| crystal | case | method | remark | result |
|---|---|---|---|---|
| Si vacancy near the interface of SiO2 on 4H-SiC(11-20) | 4H-SiC region, 5.3 Å from interface no. 2, 4 C in the site's first coordination shell | HSE06 | one site in one model; the defect moves or rebonds away from this site | integrated spin density in charge state +1 1 μ_B; d(C–C), shortest across the vacancy in the +1 charge state 1.57 angstrom; Hirshfeld spin on the main spin-bearing atom, C, q = +1 0.49 μ_B |
| O vacancy in the vicinity of the a-InGaZnO4/a-SiO2 interface | mixed Ga/In/Zn coordination (1/1/1), 6.4 Å inside a-InGaZnO4 from interface 1 | HSE06 | one site in one model | integrated spin density in charge state 0 0.00 μ_B; shortest distance between neighboring atoms across the vacancy, Ga-Zn, charge state 0 2.88 angstrom |
| SiO2 on Si(111) | Si dangling bond (backed by three Si, a centre of the Pb family) near the interface, 0.8 Å into the Si from interface 2 | HSE06 | one site in one model | integrated spin density in charge state -1 0.00 μ_B; minimum bond length at the Si atom (Si–Si bond), charge state -1 2.365 angstrom; IAO atomic charge of Si for the defect in charge state -1 -0.27 e |